diamond cubic Si in Fd-3m, Bi on Si's site next to interstitial Si, charge -1, Cs symmetry; PBEsol at r2SCAN's lattice (remark: further local modes may be missing); shortest Si–Si bond length at the defect (64-site supercell, single k-point) 2.269 Å